ZrAs (P6_3/mmc), initially NiAs-type by PBEsol => DOS within ~0.2 eV of E_F 0.605 states/eV per atom, ⟨v_F⟩ 4.199 10⁵ m/s, unscreened plasma energy averaged over polarisation directions 3.800 eV, unscreened plasma energy in the basal plane 3.443 eV, ω_p ∥ c 4.430 eV, bulk resistivity × MFP, directional mean 15.27 10⁻¹⁶ Ω m²
Au3TaTe4 (P-43m) by r²SCAN (remark: doubtful: two programs disagree under PBEsol) => formation energy -0.26 eV atom⁻¹
MoP2 (Cmc2_1), (100) in-plane biaxial strain of +2%, no out-of-plane cell relaxation by r²SCAN (remark: without LO-TO splitting) => highest optical phonon frequency at Γ 503 cm⁻¹
Ge5SSe2Te2 (R3m) by LAK (remark: doubtful: it includes the strain energy of another functional's geometry) => formation energy -0.01 eV atom⁻¹
LiCdInSe3 (Cm), (001) in-plane biaxial strain of +2.4%, no out-of-plane cell relaxation by HSE06 => theoretical minimum direct energy gap 1.941 eV
Zr3NiO (Cmcm), +2% (001) biaxial strain by LDA => theoretical band-gap energy 0.00 eV
ordered Al0.5Sc0.5N (C2/m) by HSE06 => theoretical minimum direct energy gap 2.386 eV
HgCd3Te4 (Pmm2) by HSE06 => calculated density 6.157 g/cm3, average distance from each atom to its closest neighbor 2.841 Å, lattice parameter a 4.643 Å, b 9.280 Å, lattice parameter c 6.562 Å, avg. distance from Cd to its 4 NNs 2.842 Å
Pt3Cd2 (C2/m) by HSE06 => average volume per atom 16.7 Å3/atom
NiRhF6 (R-3) by r2SCAN+rVV10 => average volume per atom 11.4 Å3/atom
Cd4SSe2Te (Amm2) by PET-OMAD-S (machine-learned potential) => frequency of the lowest Γ-point optical mode (negative values denote imaginary frequencies) 24.31 cm⁻¹, lattice thermal conductivity (κ_xx + κ_yy + κ_zz)/3 at 300 K 3.639 W/m·K, Tr(κ_L)/3 at 300 K with zero isotopic mass variance 3.689 W/m·K
PbGe5Si2 (Pmm2) by GFN1-xTB (tight binding) => bulk modulus B 64 GPa
TiRh4Zn2Ga (P4/mmm) by HSE06 (remark: doubtful: it includes the strain energy of another functional's geometry) => formation energy -0.94 eV atom⁻¹
HgZnSeS (Cc), uniaxially strained by -2.4% along [010] by DSH => theoretical band-gap energy 1.56 eV
SrPb3O4 (I4mm) by HSE06 => theoretical band-gap energy 2.72 eV
Y4Te3SeS3 (C2) by LDA => average volume per atom 26.3 Å3/atom
Au3PSe4 (I-42m) by LDA (VWN) => theoretical band-gap energy 0.00 eV
TiPtPd2 (P4/mmm), fixed HfPtPd2 cell by PBEsol => ρ_ph(300 K) in the ab plane 15.23 uOhm cm, e-ph resistivity at 300 K (I ∥ c) 14.96 uOhm cm, λ 0.079, electronic mean free path at T = 300 K 39.74 nm
MgAg3 (Pmmm) by HSE06 (remark: doubtful: it includes the strain energy of another functional's geometry) => formation energy -0.12 eV atom⁻¹
Ti3GaAl2 (Cmmm) by r²SCAN => DOS within ~0.2 eV of E_F 0.728 states/eV per atom, unscreened plasma energy averaged over polarisation directions 4.839 eV, bulk resistivity × MFP, directional mean 9.745 10⁻¹⁶ Ω m²
SnO2 (Pmn2_1) by r²SCAN => directionally averaged long-wavelength refractive index 2.198 [observed: SnO2 (P42/mnm): refractive index = 2 (mean index)]
Ti2AlC (R3m) by HSE06 => average volume per atom 13.7 Å3/atom
LaBiTiAlO6 (R3) by HSE06 => theoretical band-gap energy 1.74 eV
RhCu2In (P4/mmm), uniaxially strained by +2.4% along [001] by LDA => DOS within ~0.2 eV of E_F 0.221 states/eV per atom, ⟨v_F⟩ 7.102 10⁵ m/s, strain energy 3.261 meV/atom, uniaxial stress (+ tensile, − compressive) 3.510 GPa